Computed values

hexagonal gadolinium(III) oxide | SevenNet-l3i5 (machine-learned potential) | relative energy E_rel (reference: C2/m structure) 12.37 meV per atom